Crystal & Case & Functional & Remark & Specific resistance added to the clean boundary's [fΩ m²] & Specific resistance [fΩ m²] & Mean electron reflection probability [%] & Landauer conductance per area [×10¹⁵ S/m²] \\
\hline
N-decorated bcc Mo Σ11(113)[1-10] symmetric tilt GB & interstitial solute, 3.04×10¹⁴ atoms/cm² & PBEsol + Landauer transport & the same calculation in r2SCAN missed its lab check on pure metals' clean boundaries; may not be converged & 0.067 & 0.884 & 52.6 & 0.5957 \\